Compound; Space group; System; Functional; Remark; Result
Sr2CaSe3; Cmcm; +3.38% shear strain between [001] and [010]; PBEsol; -; "hole eff. mass (directional harmonic avg.) 0.333 m₀; E_strain 2.474 meV per atom; shear stress τ 0.818 GPa"
KrF3; P21/c, no. 14; -; r2SCAN+D3(BJ); doubtful; hole eff. mass (directional harmonic avg.) 6.356 m₀
Cs2PbF2Cl4; I4/mmm, no. 139; -; SCAN; doubtful; hole eff. mass (directional harmonic avg.) 1.604 m₀
C4H5BrN2O; P-1, no. 2; -3% isotropic strain within the (001) plane; r2SCAN+D3(BJ); -; "hole eff. mass (directional harmonic avg.) 2.974 m₀; E_strain 1.508 meV per atom; average in-plane normal stress (+ tensile, − compressive) -0.798 GPa"
PbGe2Cl6; C2/m, no. 12; -; r2SCAN+rVV10; -; hole eff. mass (directional harmonic avg.) 2.546 m₀
InGa2TeSe2; -; sheet; r²SCAN; -; hole eff. mass (directional harmonic avg.) 0.256 m₀
Mg3GeS2Se2; Cmmm, no. 65; -; PBEsol; -; "hole eff. mass (directional harmonic avg.) 0.440 m₀; polycrystalline shear modulus in the Voigt-Reuss-Hill approximation 44.59 GPa; VRH Young's modulus 110.5 GPa; median of the energy distribution of optical transitions 4.351 eV; VRH Poisson's ratio 0.239"
CsLi2Cl3; P-4m2; on the lattice of CsLi2Br3; PBEsol; doubtful; hole eff. mass (directional harmonic avg.) 2.615 m₀
Ac2O3; P-3m1, no. 164; -; OFR2; doubtful; hole eff. mass (directional harmonic avg.) 1.390 m₀
SnH2F2; C2/c, no. 15; external pressure of 4 GPa; r2SCAN+D3(BJ); -; hole eff. mass (directional harmonic avg.) 0.724 m₀
CO2; Pa-3; -; r2SCAN+D4; doubtful; hole eff. mass (directional harmonic avg.) 4.197 m₀
W3CrO12; Cm, no. 8; external pressure of 20 GPa; r²SCAN; doubtful; hole eff. mass (directional harmonic avg.) 1.545 m₀
Hf3TiO8; R-3m, no. 166; external pressure of 16 GPa; r²SCAN; -; hole eff. mass (directional harmonic avg.) 0.737 m₀
MgIn2SnN4; I-42m, no. 121; -; r²SCAN; -; "hole eff. mass (directional harmonic avg.) 0.233 m₀; polycrystalline shear modulus in the Voigt-Reuss-Hill approximation 59.79 GPa; VRH Young's modulus 156.5 GPa; elastic stiffness constant C11 178.2 GPa; elastic stiffness constant C12 113.5 GPa"
GaB3NPAs2; Cm, no. 8; -; LDA; -; hole eff. mass (directional harmonic avg.) 0.279 m₀
Cs3Na6SbAs2O12; I222, no. 23; under +3% shear between [010] and [001]; PBEsol; doubtful; hole eff. mass (directional harmonic avg.) 2.147 m₀